Calculated properties

We ran MACE-MPA-0 (machine-learned potential) on a V_O⁰ center (site 1 of 6) in Al4GeSiO10 (Amm2) (48-atom host supercell, chemical potentials taken from the elemental phases) and found that its E_f is 6.4 eV.
When a V_Sc⁰ center in ScTaCr4 (F-43m) (24-atom host supercell, chemical potentials taken from the elemental phases) is calculated with PET-OMat-S (machine-learned potential), the E_f is 4.0 eV.
When a P_Sb⁰ center in Ga3AlP3Sb (Pmm2) (32-atom host supercell, chemical potentials taken from the elemental phases) is calculated with HSE06 (remark: doubtful: it includes the strain energy of another functional's geometry), the E_f is -0.8 eV.
We ran PET-MAD-S 1.6 (machine-learned potential) on a V_As⁰ center (site 1 of 2) in Nb8As3P5 (Cmm2) (32-atom host supercell, chemical potentials taken from the elemental phases) and found that its E_f is 3.6 eV.
We ran HSE06 on a v_Te⁰ center (site 3 of 4) in Mo2VReTe8 (Imm2) (24-atom host supercell, chemical potentials taken from the elemental phases) (remark: doubtful: it includes the strain energy of another functional's geometry) and found that its E_f is 3.0 eV.
When a neutral S-on-Sb antisite (site 3 of 3) in SbS (P-3m1) (36-atom cell, S-rich) is calculated with LDA (remark: doubtful: it includes the strain energy of another functional's geometry), the E_f is -0.6 eV.
We ran LDA on a V_Sc⁰ center in ScRuGa (P-62m) (27-atom host supercell, chemical potentials taken from the elemental phases) (remark: doubtful: it includes the strain energy of another functional's geometry) and found that its E_f is 3.8 eV.
When a V_Si⁰ center (site 2 of 9) in Sn2Ge5Si9 (P1) (32-atom host supercell, chemical potentials taken from the elemental phases) is calculated with TPSS (remark: doubtful: it includes the strain energy of another functional's geometry), the E_f is 1.3 eV.
We ran r²SCAN on an Y_Al⁰ center in YSc2AlC (P4/mmm) (30-atom host supercell, chemical potentials taken from the elemental phases) and found that its E_f is 3.7 eV.
When a Ti_Sc⁰ center in ScTiMn4 (F-43m) (24-atom host supercell, chemical potentials taken from the elemental phases) is calculated with GGA-PBEsol, the E_f is -0.4 eV.
We ran PET-OMAD-S (machine-learned potential) on a V_Sb⁰ center (site 2 of 3) in Sb3AsTe3 (C2/m) (42-atom host supercell, chemical potentials taken from the elemental phases) (remark: doubtful: it includes the strain energy of another functional's geometry) and found that its E_f is 0.9 eV.
When an Ag_Au⁰ center (5-fold site) in La2Au3AgSi4 (P-4m2) (30-atom host supercell, chemical potentials taken from the elemental phases) is calculated with MACE-MPA-0 (machine-learned potential), the E_f is 0.9 eV.
We ran SG4 on a V_As⁰ center (site 1 of 2) in LiAs (P2_1/c) (in the lithium-rich limit, using a cell of 32 atoms) and found that its E_f is 0.2 eV.
We ran GGA-PBEsol on a V_Cl⁰ center in a sheet of CoCl3 (in the chlorine-rich limit, using a cell of 32 atoms) and found that its E_f is 2.0 eV.
We ran PET-OMat-S (machine-learned potential) on a neutral Co vacancy (site 1 of 2) in Co2NiCu (I-4m2) (32-atom cell, from the pure elements) and found that its E_f is 1.3 eV.
When a V_Nb⁰ center in NbSiC2 (Pmn2_1) (32-atom host supercell, chemical potentials taken from the elemental phases) is calculated with GGA-PBEsol, the E_f is 3.0 eV.
We ran r²SCAN on a N_i⁰ center in MgIrPtZn (F-43m) (32-atom host supercell, chemical potentials taken from the elemental phases) and found that its E_f is 3.1 eV.
When a V_Au⁰ center (site 1 of 7) in Au14CuGe (Amm2) (32-atom host supercell, chemical potentials taken from the elemental phases) is calculated with GGA-PBEsol, the E_f is 0.6 eV.
We ran HSE06 on a neutral Ga vacancy (site 4 of 5) in In2Ga5Sb7 (R3m) (42-atom cell, from the pure elements) (remark: doubtful: it includes the strain energy of another functional's geometry) and found that its E_f is 3.0 eV.
When a Pt_Ge⁰ center in Ti3Pt3Ge2Si (Imm2) (36-atom host supercell, chemical potentials taken from the elemental phases) is calculated with GGA-PBEsol (remark: doubtful), the E_f is 2.4 eV.
We ran GGA-PBEsol on an Ar_i⁰ center in LiRhSe2 (P-3m1) (36-atom host supercell, chemical potentials taken from the elemental phases) and found that its E_f is 4.4 eV.
We ran SevenNet-0 (machine-learned potential) on a V_Rh⁰ center in YScRhPt (P4mm) (32-atom host supercell, chemical potentials taken from the elemental phases) and found that its E_f is 2.0 eV.
We ran r²SCAN+D3(BJ)-ATM on a V_Se⁰ center in ZrSnS3Se (Cm) (36-atom host supercell, chemical potentials taken from the elemental phases) (remark: doubtful: it includes the strain energy of another functional's geometry) and found that its E_f is 1.4 eV.
We ran SevenNet-0 (machine-learned potential) on a Ca_Ag⁰ center (site 1 of 3) in SrCa2Ag9 (C2/m) (36-atom host supercell, chemical potentials taken from the elemental phases) and found that its E_f is 0.6 eV.